{"formula": "orthorhombic B₃Si", "sg": "Imma, no. 74", "case": "chromium-on-boron substitution (Cr(B)) (site 2 of 4), 1 in 24", "xc": "r2SCAN+rVV10", "ΔE_sub [eV]": 3.98}
{"formula": "orthorhombic ScIn₂S₄ (scandium indium sulfide)", "sg": "Imma, no. 74", "case": "gallium-on-indium substitution (Ga(In)) (4-fold site), 1 in 8", "xc": "hybrid DFT (HSE06)", "remark": "doubtful: it includes the strain energy of another functional's geometry", "ΔE_sub [eV]": -0.20}
{"formula": "monoclinic GaAlP₂ (gallium aluminum phosphide)", "sg": "C2, no. 5", "case": "lead-on-gallium substitution (Pb(Ga)) (site 3 of 3), 1 in 9", "xc": "PET-OMat-S (machine-learned potential)", "ΔE_sub [eV]": 1.86}
{"formula": "In2Ga2BAs5", "sg": "I-4m2", "case": "Te substituting for B, 1 in 5", "xc": "PET-MAD-S 1.6 (machine-learned potential)", "ΔE_sub [eV]": -1.26}
{"formula": "RuSn2", "sg": "I4/mcm", "case": "Y substituting for Ru, 1 in 8", "xc": "MACE-MPA-0 (machine-learned potential)", "ΔE_sub [eV]": -0.06}
{"formula": "monoclinic In₅Se₆ (indium selenide)", "sg": "C2/m, no. 12", "case": "gallium-on-indium substitution (Ga(In)) (site 2 of 3), 1 in 15", "xc": "DFT (PBEsol)", "ΔE_sub [eV]": 0.23}
{"formula": "TiPt2Se3Te3", "sg": "P3m1", "case": "Bi substituting for Te (site 3 of 3), 1 in 12", "xc": "r2SCAN+D3(BJ)", "ΔE_sub [eV]": 0.27}
{"formula": "trigonal PbHgSSe", "sg": "P3m1, no. 156", "case": "gallium-on-lead substitution (Ga(Pb)), 1 in 9", "xc": "DFT (r2SCAN)", "remark": "doubtful", "ΔE_sub [eV]": 0.77}
{"formula": "trigonal HgZn₂S₂Te", "sg": "P3m1, no. 156", "case": "selenium-on-tellurium substitution (Se(Te)) (next to 4 Zn), 1 in 8", "xc": "DFT (LDA)", "remark": "doubtful: it includes the strain energy of another functional's geometry", "ΔE_sub [eV]": -0.73}
{"formula": "trigonal Y₄ZrSi₃ (yttrium zirconium silicide)", "sg": "P3̄1m, no. 162", "case": "hafnium-on-zirconium substitution (Hf(Zr)), 1 in 4", "xc": "SevenNet-0 (machine-learned potential)", "ΔE_sub [eV]": 0.14}
{"formula": "alpha-V2O5", "sg": "Pmmn", "case": "Ge substituting for O (1-fold site), 1 in 20", "xc": "DFT (PBEsol)", "remark": "doubtful", "ΔE_sub [eV]": 2.45}
{"formula": "cubic Zr-Nb-Co compound ZrNbCo₄", "sg": "F4̄3m, no. 216", "case": "tantalum-on-zirconium substitution (Ta(Zr)), 1 in 4", "xc": "SevenNet-l3i5 (machine-learned potential)", "ΔE_sub [eV]": 0.08}
{"formula": "rhombohedral Ag-Cu-Al compound Ag₃Cu₂Al₂", "sg": "R3m, no. 160", "case": "nickel-on-copper substitution (Ni(Cu)) (next to 6 Ag and 6 Cu), 1 in 8", "xc": "DFT (PBEsol)", "ΔE_sub [eV]": 0.33}
{"formula": "tetragonal Ti-Au compound TiAu₂", "sg": "I4/mmm, no. 139", "case": "yttrium-on-titanium substitution (Y(Ti)), 1 in 9", "xc": "DFT (PBEsol)", "ΔE_sub [eV]": -0.64}
{"formula": "tetragonal zinc tin antimonide (ZnSnSb₂)", "sg": "I4̄2d, no. 122", "case": "chromium-on-tin substitution (Cr(Sn)), 1 in 8", "xc": "r2SCAN+rVV10", "remark": "doubtful: it includes the strain energy of another functional's geometry", "ΔE_sub [eV]": 1.24}
{"formula": "hexagonal TaWV₂S₈ (tantalum tungsten vanadium sulfide)", "sg": "P6̄m2, no. 187", "case": "phosphorus-on-sulfur substitution (P(S)) (site 4 of 4), 1 in 24", "xc": "rVV10", "ΔE_sub [eV]": 1.79}
{"formula": "CaLaBi6", "sg": "P4/mmm", "case": "Si substituting for Bi (next to 8 Bi and 4 Ca), 1 in 24", "xc": "PET-OMat-S (machine-learned potential)", "ΔE_sub [eV]": 1.11}
{"formula": "delafossite LaCuO₂", "case": "titanium-on-copper substitution (Ti(Cu)), 1 in 8", "xc": "DFT (r2SCAN)", "ΔE_sub [eV]": -0.35}
{"formula": "hexagonal RbScSe₂O₆", "sg": "P6₃mc, no. 186", "case": "sulfur-on-oxygen substitution (S(O)) (4-fold site), 1 in 24", "xc": "hybrid DFT (HSE06)", "ΔE_sub [eV]": 2.57}
{"formula": "cubic perovskite strontium metasilicate", "case": "zirconium-on-strontium substitution (Zr(Sr)), 1 in 8", "xc": "AM05", "remark": "doubtful: it includes the strain energy of another functional's geometry", "ΔE_sub [eV]": 4.50}
{"formula": "rhombohedral La-Pt-Al compound LaPt₄Al₃", "sg": "R3̄m, no. 166", "case": "tin-on-aluminum substitution (Sn(Al)) (8-fold site), 1 in 21", "xc": "optB86b-vdW", "remark": "doubtful: it includes the strain energy of another functional's geometry", "ΔE_sub [eV]": 2.27}
{"formula": "trigonal ScGa₂Al₃N₆ (scandium gallium aluminum nitride)", "sg": "P3m1, no. 156", "case": "oxygen-on-nitrogen substitution (O(N)) (site 4 of 6), 1 in 18", "xc": "DFT (r2SCAN)", "ΔE_sub [eV]": -0.58}
{"formula": "La2MoO6", "sg": "I41/acd", "case": "Pt substituting for Mo, 1 in 4", "xc": "DFT (PBEsol)", "ΔE_sub [eV]": 9.21}
{"formula": "Ca2Ir4ZnGe3", "sg": "C222", "case": "Si substituting for Ge (5-fold site), 1 in 9", "xc": "BEEF-vdW", "remark": "doubtful: it includes the strain energy of another functional's geometry", "ΔE_sub [eV]": -0.84}
{"formula": "A15 Nb₃Pt", "sg": "Pm3̄n, no. 223", "case": "molybdenum-on-platinum substitution (Mo(Pt)), 1 in 8", "xc": "BEEF-vdW", "remark": "doubtful: it includes the strain energy of another functional's geometry", "ΔE_sub [eV]": 1.01}
{"formula": "Mg2OS", "sg": "Pmmn", "case": "As substituting for S, 1 in 8", "xc": "DFT (r2SCAN)", "ΔE_sub [eV]": 3.45}
{"formula": "trigonal VWTaC₃ (vanadium tungsten tantalum carbide)", "sg": "P3m1, no. 156", "case": "titanium-on-vanadium substitution (Ti(V)), 1 in 4", "xc": "WC", "remark": "doubtful: it includes the strain energy of another functional's geometry", "ΔE_sub [eV]": -1.24}
{"formula": "hexagonal V₃GaC₂ (vanadium gallium carbide)", "sg": "P6₃/mmc, no. 194", "case": "tin-on-gallium substitution (Sn(Ga)), 1 in 8", "xc": "PET-OMat-S (machine-learned potential)", "ΔE_sub [eV]": 0.57}
{"formula": "MgBi₂Te₄ (magnesium bismuth telluride)", "case": "zirconium-on-bismuth substitution (Zr(Bi)) in a sheet, 1 in 8", "xc": "DFT (PBEsol)", "remark": "doubtful: it includes the strain energy of another functional's geometry", "ΔE_sub [eV]": -0.96}
{"formula": "Ca2PtPd", "sg": "P4/mmm", "case": "Ag substituting for Pd, 1 in 8", "xc": "OFR2", "remark": "doubtful: it includes the strain energy of another functional's geometry", "ΔE_sub [eV]": 0.50}
{"formula": "stannite Cu₂HgGeS₄", "case": "phosphorus-on-germanium substitution (P(Ge)), 1 in 4", "xc": "mBEEF", "remark": "doubtful: it includes the strain energy of another functional's geometry", "ΔE_sub [eV]": 1.73}
{"formula": "tetragonal bismuth oxytelluride (Bi₂O₂Te)", "sg": "I4/mmm, no. 139", "case": "tantalum-on-bismuth substitution (Ta(Bi)), 1 in 10", "xc": "SevenNet-0 (machine-learned potential)", "ΔE_sub [eV]": -1.94}